Simulation summary

OFR2 run on L12 Pt3Ti in Pm-3m, substitutional Zr impurity at the Pt site, 3.7% Zr finished: electronic density of states near the Fermi level (within about 0.4 eV) = 0.622 states/eV per atom
PBEsol run on Ga3Al3P5Sb in Cm, Mg substituting for Al (site 1 of 3), 1 in 9 (remark: doubtful: it relaxed to a cell whose proportions differ from the given one's by over 8%) finished: substitution energy E_sub = 0.59 eV
r2SCAN run on Ag2AsS4Tl (001) in I222, 12.1 Å film finished: calculated minimum direct band gap = 1.547 eV
r2SCAN run on CuNb3 in P4/nmm, neutral Cu-on-Nb antisite (next to 1 Cu and 13 Nb), 32-atom cell finished: mean outward relaxation of the nearest neighbours around the defect = -0.006 Å, largest displacement of a host atom = 0.049 Å
HSE06 run on tetragonal O3SrZr finished: crystal density = 5.432 g/cm^3, ⟨dNN⟩ = 2.193 Å, a-axis lattice constant = 5.769 Å, unit-cell parameter c = 8.334 Å, average nearest-neighbor distance around Zr (CN = 6) = 2.088 Å; vs lab value: density = 5.3 g/cm³ (tetragonal perovskite, 1173 K, theoretical density), a = 5.85, c = 8.295 Å (tetragonal, high-temperature form, above 900 C)
SG4 run on AsGa6P3Sb2 in P3m1, substitutional Sn impurity at the Sb site (site 2 of 2), 1 in 6 finished: substitution energy E_sub = 0.41 eV
TASK run on GeMnPt in P-6m2 finished: electronic density of states near the Fermi level (within about 0.4 eV) = 0.339 states/eV per atom, spin polarization near EF = -8.65 %, highest spin magnetic moment among all atomic sites = 4.192 Bohr magnetons
SCAN+rVV10 run on AlFePd6 in P4/mmm, neutral missing Fe atom, 32-atom cell, from the pure elements (remark: doubtful: it includes the strain energy of another functional's geometry) finished: defect formation enthalpy ΔHf = 2.09 eV
r2SCAN run on Fe3Pt (0001) in P63/mmc, 6.4 Å film finished: electronic density of states near the Fermi level (within about 0.2 eV) = 1.031 states/eV per atom, spin polarization near EF = -80.80 %, highest spin magnetic moment among all atomic sites = 3.149 Bohr magnetons
HSE06 run on Ti4ZnGa11 in P4mm, Hf substituting for Ti (site 2 of 4), 25% Hf finished: electronic density of states near the Fermi level (within about 0.4 eV) = 0.224 states/eV per atom
LDA run on Ge3Si in R-3, neutral Si vacancy, 64-atom cell, Si-rich (remark: doubtful: it includes the strain energy of another functional's geometry) finished: defect formation enthalpy ΔHf = 1.05 eV
MS1 run on α-O2Te finished: calculated maximum gap around the Fermi energy = 3.196 eV, calculated energy gap between occupied and unoccupied states = 3.196 eV; vs lab value: optical gap = 3.75 eV (α)
PBEsol run on Zr5Ag in P4/mmm, neutral Zr-on-Ag antisite, 24-atom cell, Ag-rich finished: defect formation enthalpy ΔHf = 1.18 eV
HSE06 run on tetragonal SiS2 in I-42d, In substituting for Si, 1 in 16 (remark: doubtful: the k-mesh, or the interpolation on it, may be too coarse) finished: calculated maximum gap around the Fermi energy = 3.839 eV
PBEsol run on Hg2Rh in P4/mmm, neutral missing Hg atom, 24-atom cell, Rh-rich finished: defect formation enthalpy ΔHf = 2.00 eV
rMS-RPBEl run on NiO2Te in P1 finished: calculated maximum gap around the Fermi energy = 0.315 eV, calculated energy gap between occupied and unoccupied states = 0.315 eV
SevenNet-0 (machine-learned potential) run on Au3Ag5 in I-4m2 finished: modulus of rigidity (Hill average) = 12.84 GPa, VRH Young's modulus = 36.96 GPa, elastic modulus C11 = 116.1 GPa, elastic modulus C12 = 94.92 GPa, elastic modulus C13 = 93.73 GPa, elastic modulus C33 = 113.3 GPa
HSE06 run on Ge2Ni3Sr (10-10) in P63/mmc, 3.5 Å film finished: electron work function = 4.38 eV
r2SCAN run on Br6Rb2W (111) in Fm-3m, 6.0 Å film finished: surface energy γ = 0.09 J m⁻²
DD-r2SCANH run on AlPSe3 in C2/m, neutral Se-on-P antisite, 30-atom cell finished: total spin moment ms of the cell = 1 Bohr magnetons, highest spin magnetic moment among all atomic sites = 0.247 Bohr magnetons
HSE06 run on Al4Ni3Pt (100) in I4/mmm, 8.2 Å film finished: electron work function = 4.82 eV
HISS run on Ga5Zr3 (100) in Cmcm, 8.8 Å film finished: electronic density of states near the Fermi level (within about 0.2 eV) = 0.371 states/eV per atom
r2SCAN run on Pt5RhZn6 in P2/m, neutral missing Zn atom (next to 6 Pt, 2 Rh and 4 Zn), 24-atom cell, from the pure elements finished: defect formation enthalpy ΔHf = 2.21 eV
HSEsol run on FeNb2Ta3 (100) in Cmmm, 9.0 Å film (remark: doubtful: it includes the strain energy of another functional's geometry) finished: surface energy γ = 2.48 J m⁻²
PBEsol run on Ga2Pt2Zn (100) in P4/mbm, 10.4 Å film finished: calculated electronic band gap = 0.00 eV
PET-OMat-S (machine-learned potential) run on Mn5MoV4 (101) in P4/mmm, 11.2 Å film finished: surface energy γ = 3.14 J m⁻²
r2SCAN+D3(BJ) run on In2Ga2Se3Te in Pm finished: average layer-to-layer distance = 8.405 Å
PBEsol run on Ni3V2 in Cmcm finished: electronic density of states near the Fermi level (within about 0.2 eV) = 1.097 states/eV per atom, spin polarization near EF = -5.89 %, highest spin magnetic moment among all atomic sites = 0.442 Bohr magnetons
HSE06 run on MgCd2Zn2O5 in I-4m2, Hg substituting for Zn, 1 in 10 finished: calculated maximum gap around the Fermi energy = 1.736 eV, calculated energy gap between occupied and unoccupied states = 1.736 eV
SOGGA run on Al2Ni3 (100) in Fdd2, 6.3 Å film finished: electronic density of states near the Fermi level (within about 0.2 eV) = 0.670 states/eV per atom
r2SCAN run on Cs2TaBr6 in Fm-3m, neutral Ta vacancy, 36-atom cell, from the pure elements finished: defect formation enthalpy ΔHf = 3.60 eV
LDA run on AgAl6Ca in P4/mmm, neutral missing Ca atom, 32-atom cell finished: electronic density of states near the Fermi level (within about 0.4 eV) = 0.291 states/eV per atom